First-principles data

Within vdW-DF-cx, cubic Mn₈O (manganese oxide) (Fm3̄m) (remark: doubtful) is found to have a net magnetic moment of 0.1 μB per atom.